1. Cs8Sn7TeI8O48 in P3: DFT (r2SCAN) density 4.74 g/cm³, energy above competing phases 67 meV/atom, cohesive energy 3.56 eV/atom
2. Ba11PbBi8Te4O36 in P1: DFT (r2SCAN) density 7.51 g/cm³, energy above competing phases 7 meV/atom, cohesive energy 4.61 eV/atom
3. NdCaCsTe3 in Pmmn: vdW-DF-cx density 5.18 g/cm³, energy above competing phases 28 meV/atom
4. AlGa2Ir2 in I4/mmm: DFT (r2SCAN) density 13.00 g/cm³, energy above competing phases 170 meV/atom, cohesive energy 5.25 eV/atom, states at Fermi level 0.42 per eV per atom
5. Y3O4 in R-3m, no spin: r2SCAN+rVV10 density 5.74 g/cm³, cohesive energy 7.06 eV/atom, states at Fermi level 0.242 per eV per atom
6. Pd9Co4Fe3Mn2 in P4/mmm: DFT (r2SCAN) density 10.06 g/cm³, energy above competing phases 101 meV/atom, cohesive energy 4.38 eV/atom, states at Fermi level 0.76 per eV per atom
7. VTi4N5 in P6_3/mmc: DFT (r2SCAN) density 5.56 g/cm³, energy above competing phases 54 meV/atom, cohesive energy 6.51 eV/atom, states at Fermi level 0.36 per eV per atom
8. MoCa3O6 in R-3c: DFT (r2SCAN) density 3.85 g/cm³, energy above competing phases 50 meV/atom, cohesive energy 5.78 eV/atom
9. Ta3In2S6 in R32: r2SCAN+rVV10 density 6.78 g/cm³, energy above competing phases 9 meV/atom, cohesive energy 5.47 eV/atom, states at Fermi level 0.24 per eV per atom
10. ordered AlSb0.25As0.75 in P-43m: r2SCAN+rVV10 density 3.89 g/cm³, energy above competing phases 30 meV/atom, cohesive energy 3.85 eV/atom
11. Au3CuTi4 in P4mm: DFT (r2SCAN) density 10.86 g/cm³, energy above competing phases 11 meV/atom, cohesive energy 4.50 eV/atom, states at Fermi level 0.51 per eV per atom
12. Zr2Hf4RbN7 in R-3m: DFT (r2SCAN) density 9.91 g/cm³, energy above competing phases 36 meV/atom, cohesive energy 6.83 eV/atom, states at Fermi level 0.23 per eV per atom
13. CuPd3La4 in Pmm2: DFT (r2SCAN) density 7.62 g/cm³, energy above competing phases 8 meV/atom, cohesive energy 4.66 eV/atom, states at Fermi level 0.86 per eV per atom
14. Pd6DyNaO8 in Pm-3: DFT (r2SCAN) density 8.30 g/cm³, energy above competing phases -34 meV/atom
15. GeNb6O16 in Cc: DFT (r2SCAN) density 5.19 g/cm³, energy above competing phases 8 meV/atom, cohesive energy 6.57 eV/atom
16. Fe3CuO6 in R3: r2SCAN+U density 5.46 g/cm³, energy above competing phases 21 meV/atom
17. PrBi8Fe7B16O48 in P1: r2SCAN+U density 5.88 g/cm³, energy above competing phases 22 meV/atom
18. TaSbO4 in Cc: DFT (r2SCAN) density 7.42 g/cm³, energy above competing phases 5 meV/atom, cohesive energy 6.06 eV/atom [experiment: TaSbO4 (stibiotantalite, Pna21): density = 7.46 g/cm³]
19. Hf15Sr16TeO48 in P1: r2SCAN0 density 7.60 g/cm³, energy above competing phases 25 meV/atom
20. CuK4Cl5 in C2/m: r2SCANh density 2.13 g/cm³, energy above competing phases 29 meV/atom
21. Bi2Mg2Ba in P-3m1: DFT (r2SCAN) density 5.85 g/cm³, energy above competing phases -101 meV/atom, cohesive energy 2.80 eV/atom [experiment: density = 5.95 g/cm³ (Al2CaSi2 type, X-ray density)]
22. TaTiCN in P4/mmm: DFT (r2SCAN) density 10.19 g/cm³, energy above competing phases 50 meV/atom, cohesive energy 7.53 eV/atom, states at Fermi level 0.36 per eV per atom
23. Cs2NiW3O12 in R32: DFT (r2SCAN) density 6.84 g/cm³, energy above competing phases 50 meV/atom, cohesive energy 5.66 eV/atom
24. MoY2O6 in C2/c: r2SCAN+U density 5.36 g/cm³, energy above competing phases -47 meV/atom
25. silica (SiO2) in C2/m: DFT (r2SCAN) density 2.32 g/cm³, energy above competing phases 26 meV/atom, cohesive energy 6.45 eV/atom [experiment: SiO2 (hexagonal quartz-like): density = 2.65 g/cm³; SiO2 (quartz, P3121): cohesive energy = 1851 kJ/mol (0 K)]
26. lithium iron(III) oxide (LiFeO2) in Fd-3m: r2SCAN+U density 4.31 g/cm³, energy above competing phases 28 meV/atom [experiment: LiFeO2 (cubic, Fm-3m): density = 4.368 g/cm³ (single crystal)]
27. AuReWTi in P4/nmm: DFT (r2SCAN) density 16.15 g/cm³, energy above competing phases 104 meV/atom, cohesive energy 6.18 eV/atom, states at Fermi level 0.79 per eV per atom
28. MgTa2N3 in P63/mcm: DFT (r2SCAN) density 11.60 g/cm³, cohesive energy 6.74 eV/atom, states at Fermi level 0.004 per eV per atom
29. Sm2OS2 in P2_1/c: DFT (r2SCAN) density 6.13 g/cm³, energy above competing phases 4 meV/atom
30. barium aluminum niobate (Ba2AlNbO6) in Pmc2_1: DFT (r2SCAN) density 5.20 g/cm³, energy above competing phases 168 meV/atom, cohesive energy 6.18 eV/atom
31. Ga4ZnCaO8 in F-43m: DFT (r2SCAN) density 5.48 g/cm³, energy above competing phases 58 meV/atom, cohesive energy 4.83 eV/atom
32. SnRh4Co4Mn4Sb3 in P4mm: DFT (r2SCAN) density 9.71 g/cm³, energy above competing phases 38 meV/atom, cohesive energy 4.38 eV/atom, states at Fermi level 0.21 per eV per atom